Simulation summary

Within r2SCAN+rVV10, TlScSe2 (R-3m) is found to have a relative Tl(s) contribution to the VB-edge states of 19 %.
Within DFT (r2SCAN), rhombohedral TlAsO3 (#148) is found to have a relative Tl(s) contribution to the VB-edge states of 51 %.
cubic Na3TlBr4 (#221) was studied in r2SCAN+rVV10, where its relative Tl(s) contribution to the VB-edge states equals 44 %.
Within r2SCAN+rVV10, cubic CsTlCl3 (#225) is found to have a relative Tl(s) contribution to the VB-edge states of 38 %.
orthorhombic TlFeBr4 (#52) was studied in r2SCAN+rVV10, where its relative Tl(s) contribution to the VB-edge states equals 17 %.
Within r2SCAN+rVV10, hexagonal TlCuSe (#194) is found to have a relative Tl(s) contribution to the VB-edge states of 1 %.